First-principles data

- diffusion of Fe along the Σ9 (221)[1-10] symmetric tilt grain boundary of fcc Cu: r2SCAN (remark: this method missed its lab check) sum of migration energy along [1-10] and any defect formation energy 1.06 eV, sum of migration energy along [11-4] and any defect formation energy 1.08 eV, activation energy difference relative to bulk diffusion, along the easiest direction -0.88 eV, activation energy in the easiest direction minus the bulk value, plus the segregation energy -0.92 eV